DFT results

At the r²SCAN+rVV10 level, HfI4 adsorbed on α-cristobalite SiO2(101) with 4.9 single silanols per nm² (coverage 0.61 per nm², intact) (remark: this method missed its lab check) shows a ΔE_ads (negative means binding) of -1.05 eV.